Calculated properties

non-crystalline In–Ga–Zn oxide with [In]:[Ga]:[Zn] = 3:1:1, Ga atom (bonded to 5 O; 2.58 Å from the defect) at an O vacancy holding two H (charge +2; as one H on metal and a hydroxyl; the missing O was bonded to 4 In; nearest metals In at 2.1 Å, In at 2.5 Å, In at 2.6 Å, In at 3.1 Å and In at 3.7 Å) by r2SCAN (remark: such values missed their lab check; a learned potential made the glass) => quadrupole coupling C_Q of ⁷¹Ga 24.8 MHz, field-gradient asymmetry η 0.41
amorphous In-Ga oxide (In:Ga = 1:2), Ga atom (bonded to 4 O; 3.63 Å from the defect) at an O vacancy (charge +2; the missing O was bonded to 2 Ga; nearest metals Ga at 2.2 Å, Ga at 2.7 Å, Ga at 2.9 Å, In at 3.4 Å and In at 3.5 Å) by LAK on r²SCAN geometries (remark: such values missed their lab check; a learned potential made the glass) => quadrupole coupling C_Q of ⁷¹Ga 21.1 MHz
low-density non-crystalline InGaZnO4 (mass density 5.53 g/cm³), Ga atom (bonded to 4 O; 3.87 Å from the defect) at an O vacancy with one H 4.3 Å away (charge +1; as H on metal; the missing O was bonded to 3 Ga and 1 Zn; the metals nearest to the vacant site are Ga at 2.1 Å, Zn at 2.2 Å, Ga at 2.4 Å, Ga at 2.5 Å and Ga at 3.1 Å) by r2SCAN (remark: such values missed their lab check; a learned potential made the glass; the structure isn't a minimum in HSE06) => quadrupole coupling C_Q of ⁷¹Ga 15.7 MHz, field-gradient asymmetry η 0.08
a-Ga-Zn-O (cation ratio Ga:Zn = 5:1), Ga atom (bonded to 4 O; 3.66 Å from the defect) at interstitial H (charge -1; as a hydroxyl; nearest metals Ga at 2.3 Å, Ga at 2.5 Å, Ga at 2.6 Å, Zn at 2.7 Å and Ga at 2.9 Å) by HSE06 on r²SCAN geometries (remark: such values missed their lab check; a learned potential made the glass; metals trap two of the electrons) => quadrupole coupling C_Q of ⁷¹Ga -6.2 MHz
amorphous In-Ga oxide (In:Ga = 2:1), Ga atom (bonded to 5 O; 2.36 Å from the defect) at an O vacancy with one H 4.1 Å away (charge -1; as H on metal; the missing O was bonded to 1 In and 2 Ga; the metals nearest to the vacant site are In at 1.6 Å, In at 1.6 Å, In at 2.9 Å, In at 3.2 Å and Ga at 3.5 Å) by r2SCAN (remark: such values missed their lab check; a learned potential made the glass; metals trap two of the electrons, and in HSE06 such forms are almost never as stable as charge +1) => quadrupole coupling C_Q of ⁷¹Ga 18.4 MHz, field-gradient asymmetry η 0.69
non-crystalline In–Ga–Zn oxide with [In]:[Ga]:[Zn] = 1:4:1, Ga atom (neighbours O at 1.89, 1.91, 1.99 and 2.06 Å; H at 1.58 Å; nearest metal In at 2.99 Å; 1.58 Å from the defect) at an O vacancy holding one H (charge -1; as H on metal; the missing O was bonded to 2 Ga; nearest metals Ga at 1.9 Å, Ga at 2.3 Å, Zn at 2.6 Å, Ga at 2.9 Å and Zn at 3.0 Å) by HSE06 on r²SCAN geometries (remark: such values missed their lab check; a learned potential made the glass; metals trap two of the electrons, and in HSE06 such forms are almost never as stable as charge +1) => quadrupole coupling C_Q of ⁷¹Ga -20.5 MHz, field-gradient asymmetry η 0.10
amorphous form of Ga2O3, Ga atom (bonded to 5 O; 3.33 Å from the defect) at an O vacancy (charge 0; the missing O was bonded to 3 Ga; nearest metals Ga at 1.4 Å, Ga at 1.7 Å, Ga at 2.5 Å, Ga at 3.3 Å and Ga at 3.4 Å) by HSE06 on r²SCAN geometries (remark: such values missed their lab check; a learned potential made the glass) => quadrupole coupling C_Q of ⁷¹Ga 18.9 MHz
non-crystalline In–Ga–Zn oxide with [In]:[Ga]:[Zn] = 1:1:4, Ga atom (bonded to 4 O; 2.73 Å from the defect) at an O vacancy (charge +2; the missing O was bonded to 1 In, 1 Ga and 2 Zn; nearest metals Zn at 2.6 Å, In at 2.6 Å, Ga at 2.7 Å, Zn at 2.8 Å and Ga at 3.2 Å) by LAK on r²SCAN geometries (remark: such values missed their lab check; a learned potential made the glass) => quadrupole coupling C_Q of ⁷¹Ga 17.8 MHz
non-crystalline In–Ga–Zn oxide with [In]:[Ga]:[Zn] = 1:3:6, Ga atom (bonded to 4 O at 1.82 to 1.93 Å), pristine structure from quench run 7 by r²SCAN with semicore states (remark: such values missed their lab check; a learned potential made the glass) => quadrupole coupling C_Q of ⁷¹Ga 21.8 MHz
a-Ga-Zn-O (cation ratio Ga:Zn = 2:1), Ga atom (bonded to 4 O; 2.62 Å from the defect) at interstitial H (charge +1; as a hydroxyl; nearest metals Ga at 2.4 Å, Ga at 2.6 Å, Zn at 2.6 Å, Ga at 2.6 Å and Zn at 3.2 Å) by r2SCAN (remark: such values missed their lab check; a learned potential made the glass) => quadrupole coupling C_Q of ⁷¹Ga 25.3 MHz, field-gradient asymmetry η 0.64
a-In-Ga-O (cation ratio In:Ga = 1:5), Ga atom (bonded to 4 O; 3.89 Å from the defect) at an O vacancy holding two H (charge +2; as one H on metal and a hydroxyl; the missing O was bonded to 3 Ga; nearest metals Ga at 1.9 Å, Ga at 2.2 Å, Ga at 2.3 Å, In at 3.5 Å and Ga at 3.7 Å) by LAK on r²SCAN geometries (remark: such values missed their lab check; a learned potential made the glass; the sign means little, as η is near 1) => quadrupole coupling C_Q of ⁷¹Ga 15.4 MHz
amorphous In-Ga-Zn oxide (In:Ga:Zn = 1:2:1), Ga atom (bonded to 4 O; 3.21 Å from the defect) at an O vacancy holding one H (charge -1; as H on metal; the missing O was bonded to 1 In, 1 Ga and 1 Zn; nearest metals Ga at 1.6 Å, Zn at 1.7 Å, In at 2.5 Å, Zn at 3.2 Å and Ga at 3.2 Å) by r2SCAN (remark: such values missed their lab check; a learned potential made the glass; metals trap two of the electrons, and in HSE06 such forms are almost never as stable as charge +1) => quadrupole coupling C_Q of ⁷¹Ga 8.8 MHz, field-gradient asymmetry η 0.88
amorphous In-Ga oxide (In:Ga = 1:1), Ga atom (bonded to 5 O; 3.86 Å from the defect) at an O vacancy holding one H (charge +1; as H on metal; the missing O was bonded to 1 In and 2 Ga; nearest metals Ga at 1.9 Å, Ga at 1.9 Å, In at 2.4 Å, In at 3.4 Å and Ga at 3.5 Å) by HSE06 on r²SCAN geometries (remark: such values missed their lab check; a learned potential made the glass) => quadrupole coupling C_Q of ⁷¹Ga -11.3 MHz
a-Ga-Zn-O (cation ratio Ga:Zn = 1:2), Ga atom (bonded to 4 O at 1.81 to 1.97 Å), pristine structure from quench run 3 by LAK on r²SCAN geometries (remark: such values missed their lab check; a learned potential made the glass) => quadrupole coupling C_Q of ⁷¹Ga 25.4 MHz
amorphous In-Ga-Zn oxide (In:Ga:Zn = 2:3:1), Ga atom (neighbours O at 1.93, 2.01, 2.05, 2.09 and 2.28 Å; H at 1.54 Å; nearest metal Ga at 3.02 Å; 1.54 Å from the defect) at interstitial H (charge -1; as H on metal; nearest metals Ga at 1.5 Å, Ga at 2.5 Å, Ga at 2.7 Å, In at 2.9 Å and In at 3.2 Å) by LAK on r²SCAN geometries (remark: such values missed their lab check; a learned potential made the glass; usually not the lowest form at this charge) => quadrupole coupling C_Q of ⁷¹Ga -34.7 MHz, field-gradient asymmetry η 0.73
amorphous In-Ga-Zn oxide (In:Ga:Zn = 2:1:3), Ga atom (bonded to 4 O; 3.53 Å from the defect) at an O vacancy (charge +2; the missing O was bonded to 1 Ga and 3 Zn; nearest metals Zn at 2.3 Å, Zn at 2.4 Å, Zn at 2.6 Å, Ga at 3.0 Å and Zn at 3.4 Å) by HSE06 on r²SCAN geometries (remark: such values missed their lab check; a learned potential made the glass) => quadrupole coupling C_Q of ⁷¹Ga 6.2 MHz
a-Ga-Zn-O (cation ratio Ga:Zn = 1:1), Ga atom (bonded to 4 O; 3.50 Å from the defect) at an O vacancy with one H 2.2 Å away (charge -1; as H on metal; the missing O was bonded to 1 Ga and 3 Zn; the metals nearest to the vacant site are Ga at 1.5 Å, Zn at 1.7 Å, Zn at 1.8 Å, Zn at 2.0 Å and Ga at 3.3 Å) by LAK on r²SCAN geometries (remark: such values missed their lab check; a learned potential made the glass; metals trap two of the electrons) => quadrupole coupling C_Q of ⁷¹Ga 13.4 MHz
non-crystalline In–Ga–Zn oxide with [In]:[Ga]:[Zn] = 3:2:1, Ga atom (bonded to 4 O; 3.07 Å from the defect) at an O vacancy holding one H (charge +1; as H on metal; the missing O was bonded to 1 In, 1 Ga and 1 Zn; nearest metals Ga at 1.8 Å, In at 2.1 Å, Zn at 2.3 Å, Ga at 3.1 Å and In at 3.7 Å) by HSE06 on r²SCAN geometries (remark: such values missed their lab check; a learned potential made the glass) => quadrupole coupling C_Q of ⁷¹Ga -21.9 MHz
non-crystalline In–Ga–Zn oxide with [In]:[Ga]:[Zn] = 1:3:2, Ga atom (bonded to 4 O; 3.10 Å from the defect) at interstitial H (charge -1; as H on metal; nearest metals Ga at 1.8 Å, In at 1.9 Å, Ga at 3.1 Å, Ga at 3.3 Å and Ga at 3.3 Å) by LAK on r²SCAN geometries (remark: such values missed their lab check; a learned potential made the glass; usually not the lowest form at this charge; includes a lasting rearrangement of the glass) => quadrupole coupling C_Q of ⁷¹Ga -23.2 MHz
non-crystalline In–Ga–Zn oxide with [In]:[Ga]:[Zn] = 1:1:2, Ga atom (bonded to 4 O; 3.84 Å from the defect) at interstitial H (charge -1; as a hydroxyl; nearest metals Zn at 2.5 Å, Zn at 2.6 Å, Ga at 2.7 Å, In at 2.9 Å and Zn at 3.0 Å) by r2SCAN (remark: such values missed their lab check; a learned potential made the glass; metals trap two of the electrons, and in HSE06 such forms are almost never as stable as charge +1; includes a lasting rearrangement of the glass) => quadrupole coupling C_Q of ⁷¹Ga 10.9 MHz, field-gradient asymmetry η 0.09
a-Ga-Zn-O (cation ratio Ga:Zn = 1:5), Ga atom (bonded to 4 O; 3.77 Å from the defect) at an O vacancy holding two H (charge 0; as two H on metals; the missing O was bonded to 1 Ga and 3 Zn; nearest metals Ga at 1.6 Å, Zn at 2.1 Å, Zn at 2.2 Å, Zn at 3.0 Å and Zn at 3.5 Å) by r2SCAN (remark: such values missed their lab check; a learned potential made the glass; includes a lasting rearrangement of the glass) => quadrupole coupling C_Q of ⁷¹Ga 16.2 MHz, field-gradient asymmetry η 0.46
non-crystalline In–Ga–Zn oxide with [In]:[Ga]:[Zn] = 2:1:2, Ga atom (bonded to 5 O at 1.88 to 2.06 Å), pristine structure from quench run 7 by LAK on r²SCAN geometries (remark: such values missed their lab check; a learned potential made the glass) => quadrupole coupling C_Q of ⁷¹Ga -17.0 MHz
non-crystalline In–Ga–Zn oxide with [In]:[Ga]:[Zn] = 2:1:1, Ga atom (neighbours O at 1.87, 1.91 and 1.92 Å; H at 1.55 Å; nearest metal In at 3.01 Å; 1.55 Å from the defect) at an O vacancy with one H 2.3 Å away (charge -1; as H on metal; the missing O was bonded to 1 In and 2 Ga; the metals nearest to the vacant site are Ga at 1.7 Å, In at 1.7 Å, Ga at 2.2 Å, Zn at 3.2 Å and In at 3.2 Å) by LAK on r²SCAN geometries (remark: such values missed their lab check; a learned potential made the glass; it may ionize in a larger cell; metals trap two of the electrons, and in HSE06 such forms are almost never as stable as charge +1) => quadrupole coupling C_Q of ⁷¹Ga -27.7 MHz, field-gradient asymmetry η 0.53